Computed values

compound & space group & system & method & remark & surface energy [J/m²] \\
\hline
tetragonal hafnium(IV) oxide & - & (100) slab, 5.4 Å thick film & SevenNet-0 (machine-learned potential) & - & 1.6 \\
ZrTi3 & P63/mmc & (0001) surface, 4.7 Å film & PET-MAD-S 1.6 (machine-learned potential) & - & 1.9 \\
AlInPSb & No. 160 & (11-20) slab, 6.3 Å thick film & PBEsol & - & 0.5 \\
delta-tungsten mononitride & - & (11-20) slab, 14.3 Å thick film & r²SCAN & doubtful: it includes the strain energy of another functional's geometry & 1.9 \\
Hf$_2$PbSrO$_6$ & No. 121 & (100) slab, 11.4 Å thick film & PBEsol & - & 1.3 \\
WGeSi & No. 65 & (010) slab, 8.1 Å thick film & PET-MAD-S 1.6 (machine-learned potential) & - & 1.6 \\
chalcopyrite SnBeP$_2$ & - & (110) slab, 7.6 Å thick film & PBEsol & - & 1.0 \\
α-thorium(IV) silicate & - & (110) slab, 5.0 Å thick film & SevenNet-0 (machine-learned potential) & - & 1.1 \\